{"formula": "hexagonal ZrCoGa", "sg": "No. 189", "xc": "DFT-r2SCAN", "absolute ratio of negative- to positive-Grüneisen mode contributions to thermal expansion at 300 K, calculated with r²SCAN [%]": 0.00, "mean linear thermal expansion coefficient at 300 K within the full quasi-harmonic approximation (r2SCAN) [ppm/°C]": 10.5}
{"formula": "orthorhombic Tm5Al2O2", "sg": "No. 74", "xc": "DFT-r2SCAN", "shear modulus G [GPa]": 39, "Young's modulus E [GPa]": 101}